Simulation summary

1. GaP (F-43m, No. 216), Sn substituting for Ga at the (110) antiphase boundary, after lateral translation from the ideal structure, q = +1, ΔE = E(defect at fault) − E(defect in bulk): HSE06 on r2SCAN geometries (VASP) (remark: not checked against measurements) site energy ΔE with a coordination shell of 3 P and 1 Ga, 0.9 Å from the central plane of the planar defect -0.324 eV, site energy at 2.9 Å from the fault center with 4 P neighbors -0.014 eV
2. Ge (Fd-3m, No. 227), interstitial potassium atom at an extrinsic-type stacking fault lying in the (111) plane, charge state +1, relative to its most stable bulk site: PBEsol on rescaled r2SCAN geometries (VASP) (remark: not checked against measurements) site energy at 0.4 Å from the fault center with 10 Ge neighbors -0.022 eV, site energy at 3.3 Å from the fault center with 6 Ge neighbors -1.160 eV
3. SiC (P6_3mc, No. 186), substitutional S on the Si site at the (5,3) triple Shockley stacking fault on the (0001) plane, polytype: 4H, Zhdanov order: towards the Si face, charge: 0, reference: same defect at the cubic site in bulk: HSE06 on r2SCAN geometries (VASP) (remark: not checked against measurements; a lower structure may be missing) relative defect energy ΔE at a cubic (k) site 0.9 Å from the fault mid-plane towards the anion-polar face -0.099 eV, E_seg (hexagonal stacking, 1.6 Å from the fault midplane toward the cation face) 0.016 eV
4. GaAs (F-43m, No. 216), antimony replacing gallium at the intrinsic stacking fault on the (111) plane, charge q = 0, vs. the same site in the bulk crystal: HSE06 on r2SCAN geometries (VASP) (remark: not checked against measurements) E_seg (hexagonal stacking, 0.4 Å from the fault midplane toward the cation face) -0.250 eV, site energy E_site in hexagonal (ABA) stacking at a distance of 2.9 Å from the central plane of the fault in the anion-face direction -0.053 eV